Formula, Case, Method, Remark, Result
"SiH2(SiH3)-SiH3 + HO2⁻ (aqueous Si–Si cleavage, O–O bond retained, Si cluster model)", "1 M etchant, 3 more waters treated explicitly, associative channel", DLPNO-CCSD(T)/CBS//B3LYP-D4 plus ωB97M-V/SMD solvation, "this method missed its lab check; in ωB97M-V/SMD it lies below a neighboring minimum, so is no barrier from that side", ΔG‡ for H transfer via TS3 measured from the separated reactants at 25 °C 60.5 kJ/mol
the aqueous cleavage of the Si-O bond of SiF3-OSiH3 (a cluster model of SiO2) by water (helped by F⁻), "3 further explicit waters, etchant at 1 mol/L, associative path", PBE0-D3(BJ)/SMD//B3LYP-D4, "this method missed its lab check; in ωB97M-V/SMD it lies below a neighboring minimum, so is no barrier from that side", "ΔG(separated reactants → TS3) at 25 °C with 2 H transfers in TS3 3.4 kJ/mol; Gibbs free energy change from the isolated reactants to the fifth transition state, which involves 3 hydrogen transfers, at 25 °C 18.0 kJ/mol"
wet chemical oxidation of the Si-Sn bond in SiGeSn (cluster model SiF3-SnH3) by HO2⁻ in water, "3 more waters included explicitly, 1 mol dm⁻³ etchant, oxidation proceeds stepwise", ωB97M-V/C-PCM//B3LYP-D4, "this method missed its lab check; no saddle was found, so a constrained structure stands in for it; in ωB97M-V/SMD it lies below a neighboring minimum, so is no barrier from that side", "G_rel of the 3rd TS (Si-O bond-forming step, T = 25 °C, zero at separated reactants) -68.5 kJ/mol"
reaction in which aqueous H2O2 retains its O–O bond while splitting the Ti–N bond of a Ti(OH)3-NHTi(OH)3 cluster mimicking an oxidized titanium nitride surface, "3 additional explicit H₂O, etchant at 1 mol L⁻¹, path starting with binding of the new group at the metal center", ωB97M-V/C-PCM//B3LYP-D4, "this method missed its lab check; in ωB97M-V/SMD it lies below a neighboring minimum, so is no barrier from that side; includes the metal's uptake of water; the metal may hold too few waters; forms with a further bridge, which can be much lower, were left out", "ΔG‡ of TS3 for Ti–O formation with H transfer at 25 °C, measured from the separated reactants -43.3 kJ/mol"